Calculated properties

rVV10 run on GeTi3C3Sn (P3m1, no. 156), in the unit cell of GeNb3C3Sn finished: mean nearest-neighbor separation = 2.166 Å, avg. 1NN shell distance (Ti site) = 2.047 Å
r2SCAN meta-GGA run on NbTa5C6 (C2/m, no. 12), [100] axis strained by +1.6%, remaining dimensions unchanged finished: mean nearest-neighbor separation = 2.230 Å, minimum distance from C to its nearest neighbors = 2.222 Å, distance from C to its farthest first-shell neighbor = 2.272 Å
DFT (PBE) run on AlSc4N5 (R-3m, no. 166), applied [11-20]–[1-100] shear of +3.6% finished: mean nearest-neighbor separation = 2.183 Å, minimum distance from N to its nearest neighbors = 2.088 Å, distance from N to its farthest first-shell neighbor = 2.259 Å
rev-vdW-DF2 run on Sn4C3Ge (P3m1, no. 156), [0001] axis strained by +1.5%, remaining dimensions unchanged finished: mean nearest-neighbor separation = 2.271 Å, minimum distance from Ge to its nearest neighbors = 2.574 Å, distance from Ge to its farthest first-shell neighbor = 2.722 Å
DFT (PBE) run on Ta5N6 (P63/mcm), +1.6% uniaxial strain along [11-20], other dimensions held finished: mean nearest-neighbor separation = 2.159 Å, minimum distance from Ta to its nearest neighbors = 2.142 Å, distance from Ta to its farthest first-shell neighbor = 2.219 Å
r2SCAN+rVV10 run on WMoTeSe3 (P1), +2% uniaxial strain along [001], other dimensions held finished: mean nearest-neighbor separation = 2.567 Å, minimum distance from Se to its nearest neighbors = 2.536 Å, distance from Se to its farthest first-shell neighbor = 2.558 Å
DFT (PBEsol) run on RuNi (R-3m, no. 166), in the unit cell of NiCu finished: mean nearest-neighbor separation = 2.472 Å, average distance from the Ru site to its 12 nearest neighbors = 2.478 Å
DFT (PBEsol) run on NiCoFeMn (Pmm2, no. 25), [100] axis strained by +1.6%, remaining dimensions unchanged finished: mean nearest-neighbor separation = 2.446 Å, minimum distance from Fe to its nearest neighbors = 2.431 Å, distance from Fe to its farthest first-shell neighbor = 2.514 Å
DFT (PBEsol) run on AgGa (R-3m), on the lattice of AgAl finished: mean nearest-neighbor separation = 2.768 Å, average distance from the Ga site to its 12 nearest neighbors = 2.844 Å
DFT (PBE) run on InLi (Pm-3m, no. 221), in the unit cell of LiPb finished: mean nearest-neighbor separation = 3.087 Å, average distance from the In site to its 8 nearest neighbors = 3.087 Å
PBE+D3(BJ) run on W3HfS8 (P-6m2), -3% biaxial strain in the (0001) plane, other dimensions held finished: mean nearest-neighbor separation = 2.418 Å, minimum distance from Hf to its nearest neighbors = 2.465 Å, distance from Hf to its farthest first-shell neighbor = 2.465 Å
DFT (PBEsol) run on SnRu2SeS2 (Pc, no. 7), [010] axis strained by +3%, remaining dimensions unchanged finished: mean nearest-neighbor separation = 2.373 Å, minimum distance from S to its nearest neighbors = 2.266 Å, distance from S to its farthest first-shell neighbor = 2.574 Å
DFT-LDA run on Ni8CoFe3 (P2/m, no. 10), +3% equibiaxial strain in (010), other strain components zero finished: mean nearest-neighbor separation = 2.459 Å, minimum distance from Ni to its nearest neighbors = 2.460 Å, distance from Ni to its farthest first-shell neighbor = 2.530 Å
DFT-LDA run on CoNi2Si6 (Immm), -1.5% biaxial strain in the (001) plane, other dimensions held finished: mean nearest-neighbor separation = 2.268 Å, minimum distance from Co to its nearest neighbors = 2.265 Å, distance from Co to its farthest first-shell neighbor = 2.267 Å
DFT (PBE) run on Au5Ag2 (R-3m), +1.5% biaxial strain in the (0001) plane, other dimensions held finished: mean nearest-neighbor separation = 2.954 Å, minimum distance from Au to its nearest neighbors = 2.947 Å, distance from Au to its farthest first-shell neighbor = 2.984 Å
DFT (PBE) run on Y3Sc3GaN7 (R3m), on the lattice of Y3Sc3InN7 finished: mean nearest-neighbor separation = 2.335 Å, average distance from the Ga site to its 6 nearest neighbors = 2.275 Å
DFT (PBEsol) run on SnNiBr4, sheet, on the lattice of CoNiBr4 finished: mean nearest-neighbor separation = 2.606 Å, thickness t measured between outermost atomic centres = 3.693 Å, average distance from the Sn site to its 6 nearest neighbors = 2.830 Å
DFT (PBE) run on Ti2CoMgO6 (R3, no. 146), in the unit cell of MgMnTi2O6 finished: mean nearest-neighbor separation = 1.926 Å, average distance from the Co site to its 6 nearest neighbors = 2.134 Å
DFT (PBE) run on MoTiBa2O6 (Fm-3m, no. 225), in the unit cell of Pb2TiMoO6 finished: mean nearest-neighbor separation = 2.164 Å, average distance from the Ba site to its 12 nearest neighbors = 2.828 Å
DFT (PBEsol) run on FeCo2Sn3 (Cmmm), +1% uniaxial strain along [100], other dimensions held finished: mean nearest-neighbor separation = 2.602 Å, minimum distance from Fe to its nearest neighbors = 2.601 Å, distance from Fe to its farthest first-shell neighbor = 2.653 Å
DFT (PBE) run on IrFeP (Amm2, no. 38), -3% equibiaxial strain in (001), other strain components zero finished: mean nearest-neighbor separation = 2.223 Å, minimum distance from Ir to its nearest neighbors = 2.225 Å, distance from Ir to its farthest first-shell neighbor = 3.064 Å
DFT (PBEsol) run on In4NPAs2 (Cm), +2.4% biaxial strain in the (001) plane, other dimensions held finished: mean nearest-neighbor separation = 2.415 Å, minimum distance from As to its nearest neighbors = 2.590 Å, distance from As to its farthest first-shell neighbor = 2.717 Å
DFT (PBEsol) run on TlAgGe2O6 (R-3, no. 148), in the unit cell of AgInGe2O6 finished: mean nearest-neighbor separation = 2.004 Å, average distance from the Tl site to its 6 nearest neighbors = 2.232 Å
DFT (PBE) run on Ga5PSb4 (R3m, no. 160), in the unit cell of In5PSb4 finished: mean nearest-neighbor separation = 2.759 Å, average distance from the Ga site to its 4 nearest neighbors = 2.818 Å